First-principles data

CeCuAl(11-21) surface (P-62m); r²SCAN; ΔE_H* (r2SCAN) -0.75 eV; CH3 adsorption energy using the regularized-restored SCAN (r²SCAN) functional -0.07 eV; ΔE(H*) − ΔE(CH3*) computed with r2SCAN -0.69 eV
Hf2Zr3N4 (P-3m1), (10-13) surface; r²SCAN; ΔE_H* (r2SCAN) -1.53 eV
Zr4Cu3(107) surface (I4/mmm), slab: large; r²SCAN; ΔE_H* (r2SCAN) -1.26 eV
Zr4TaN4(001) surface (I4/m); r²SCAN; ΔE_H* (r2SCAN) -0.60 eV; OH adsorption energy using the regularized-restored SCAN (r²SCAN) functional -1.856 eV; ΔE(H*) − ΔE(OH*) computed with r2SCAN 1.26 eV
GeVO2(0001) surface (R-3m); r²SCAN; ΔE_H* (r2SCAN) -0.558 eV
Hf5Ga2C3(0001) surface (R-3m); r²SCAN; ΔE_H* (r2SCAN) -1.56 eV; ΔE_N* (r2SCAN) -3.13 eV; E_ads(H) − E_ads(N) (r2SCAN) 1.57 eV
TbCu2Al3(10-10) surface (P6/mmm); r²SCAN; ΔE_H* (r2SCAN) -0.634 eV; CO adsorption energy using the regularized-restored SCAN (r²SCAN) functional -1.36 eV; ΔE(H*) − ΔE(CO*) computed with r2SCAN 0.72 eV
LaRh3Zn2(11-21) surface (P6/mmm); r²SCAN; ΔE_H* (r2SCAN) -0.80 eV; ΔE_S* (r2SCAN) -2.792 eV; E_ads(H) − E_ads(S) (r2SCAN) 1.99 eV
delta-WN (P-6m2), (0001) surface; r²SCAN; ΔE_H* (r2SCAN) -0.53 eV; ΔE_S* (r2SCAN) -2.65 eV; E_ads(H) − E_ads(S) (r2SCAN) 2.12 eV
ZrNbB2(001) surface (Amm2); r²SCAN; ΔE_H* (r2SCAN) -1.02 eV
Mn6AlGe (P4/mmm), (112) surface; r²SCAN; ΔE_H* (r2SCAN) -0.71 eV; ΔE_N* (r2SCAN) -1.02 eV; E_ads(H) − E_ads(N) (r2SCAN) 0.315 eV
Ti3W2MoB4 (Amm2), slab: large; r²SCAN; ΔE_H* (r2SCAN) -1.38 eV; OH adsorption energy using the regularized-restored SCAN (r²SCAN) functional -2.474 eV; ΔE(H*) − ΔE(OH*) computed with r2SCAN 1.09 eV
YPt2Si2 (P4/nmm), (112) surface; r²SCAN; ΔE_H* (r2SCAN) -0.37 eV; ΔE_O* (r2SCAN) -1.58 eV; E_ads(H) − E_ads(O) (r2SCAN) 1.20 eV
MgCuZn(211) surface (Imma), slab: large; r²SCAN; ΔE_H* (r2SCAN) -0.33 eV; CO adsorption energy using the regularized-restored SCAN (r²SCAN) functional -1.04 eV; ΔE(H*) − ΔE(CO*) computed with r2SCAN 0.71 eV
HfZr2Bi3(010) surface (Cmcm); r²SCAN; ΔE_H* (r2SCAN) -0.964 eV
Nb2SnB(0001) surface (P6_3/mmc); r²SCAN; ΔE_H* (r2SCAN) -1.288 eV
Hf2NbTe2(001) surface (I4/mmm); r²SCAN; ΔE_H* (r2SCAN) 0.56 eV; OOH adsorption energy using the regularized-restored SCAN (r²SCAN) functional 4.106 eV; ΔE(H*) − ΔE(OOH*) computed with r2SCAN -3.55 eV
β-Ti6Sn5(10-11) surface; r²SCAN; ΔE_H* (r2SCAN) -0.95 eV
LaAu(210) surface (Pnma); r²SCAN; ΔE_H* (r2SCAN) -0.38 eV; CO adsorption energy using the regularized-restored SCAN (r²SCAN) functional -1.51 eV; ΔE(H*) − ΔE(CO*) computed with r2SCAN 1.13 eV
Ta5C4(31-2) surface (C2/m), slab: large; r²SCAN; ΔE_H* (r2SCAN) -0.49 eV; ΔE_Cl* (r2SCAN) -1.84 eV; E_ads(H) − E_ads(Cl) (r2SCAN) 1.35 eV
NiIr2(110) surface (Immm); r²SCAN; ΔE_H* (r2SCAN) -0.56 eV; ΔE_O* (r2SCAN) 0.52 eV; E_ads(H) − E_ads(O) (r2SCAN) -1.08 eV
LaNiIn4 (Cmcm), (112) surface; r²SCAN; ΔE_H* (r2SCAN) -0.59 eV; ΔE_S* (r2SCAN) -1.91 eV; E_ads(H) − E_ads(S) (r2SCAN) 1.32 eV
Li2CuAs(0001) surface (P6_3/mmc); r²SCAN; ΔE_H* (r2SCAN) 0.20 eV; ΔE_O* (r2SCAN) 0.44 eV; E_ads(H) − E_ads(O) (r2SCAN) -0.24 eV
Ce3Ag4Sn4(121) surface (Immm); r²SCAN; ΔE_H* (r2SCAN) -0.17 eV; ΔE_Cl* (r2SCAN) -2.16 eV; E_ads(H) − E_ads(Cl) (r2SCAN) 1.98 eV
Rh2Pt5 (C2/m), (31-1) surface; r²SCAN; ΔE_H* (r2SCAN) -0.595 eV; CO adsorption energy using the regularized-restored SCAN (r²SCAN) functional -2.08 eV; ΔE(H*) − ΔE(CO*) computed with r2SCAN 1.48 eV
ZrMoAl6 (P4/mmm), (112) surface; r²SCAN; ΔE_H* (r2SCAN) -0.749 eV; CO adsorption energy using the regularized-restored SCAN (r²SCAN) functional -1.93 eV; ΔE(H*) − ΔE(CO*) computed with r2SCAN 1.18 eV
Zr8C3N4 (C2/m); r²SCAN; ΔE_H* (r2SCAN) -0.94 eV
Ca2Cu2Ga(001) surface (Immm); r²SCAN; ΔE_H* (r2SCAN) -0.547 eV; CO adsorption energy using the regularized-restored SCAN (r²SCAN) functional -1.18 eV; ΔE(H*) − ΔE(CO*) computed with r2SCAN 0.64 eV
Ti7In3(510) surface (C2/m); r²SCAN; ΔE_H* (r2SCAN) -1.24 eV
W5Al(010) surface (Cmmm); r²SCAN; ΔE_H* (r2SCAN) -0.90 eV; ΔE_S* (r2SCAN) -3.34 eV; E_ads(H) − E_ads(S) (r2SCAN) 2.44 eV
CeCu4Si3 (P4/mmm), (102) surface; r²SCAN; ΔE_H* (r2SCAN) -0.485 eV; CO adsorption energy using the regularized-restored SCAN (r²SCAN) functional -1.12 eV; ΔE(H*) − ΔE(CO*) computed with r2SCAN 0.64 eV
Zr2S3 (Fddd), (100) surface, slab: large; r²SCAN; ΔE_H* (r2SCAN) 0.31 eV; OH adsorption energy using the regularized-restored SCAN (r²SCAN) functional -1.288 eV; ΔE(H*) − ΔE(OH*) computed with r2SCAN 1.60 eV